HSE06 hybrid DFT predicts that ScRhZn4 in F-43m, #216 has a calculated electronic band gap of 0.56 eV. rVV10 predicts that Sn2ZrSiO6 in R3, #146 has a calculated electronic band gap of 2.09 eV. DFT-LDA predicts that AuRhO2 in R-3m, #166 (with the lattice vectors of AuCoO2) has a calculated electronic band gap of 0.38 eV. HSE06+D3(BJ) predicts that ordered Hf0.5Zr0.5S0.5Se1.5 in P1, #1 has a calculated electronic band gap of 1.18 eV. GW (G0W0 from HSE06) gives CsLiMgTe2 in I-4m2 a calculated electronic band gap of 4.09 eV. HISS+SOC predicts that Mo4CuAl3 in P3m1, #156 (with the lattice vectors of Ti4CuAl3) has a calculated electronic band gap of 0.00 eV. HSE06 hybrid DFT predicts that AsNO in P-4 has a calculated electronic band gap of 3.25 eV. HISS predicts that Ga4AlAs3N2 in C2 (at 16 GPa) has a calculated electronic band gap of 1.84 eV. PBE0-1/3 predicts that Zn6S3Se2Te in R3m, #160 has a calculated electronic band gap of 2.48 eV. HSE06 hybrid DFT predicts that chalcopyrite copper aluminum ditelluride (-1.5% biaxial strain parallel to (100)) has a calculated electronic band gap of 2.27 eV. Measurements on unstrained CuAlTe2 (I-42d) find a band gap of 2.06 eV (approximate). r²SCAN+D4 gives In2Al4P3As3 in P3m1 (-1% biaxial strain in the (0001) plane) a calculated electronic band gap of 0.96 eV. r2SCAN meta-GGA predicts that Ca2MgSe3 in P-3m1 has a calculated electronic band gap of 2.68 eV.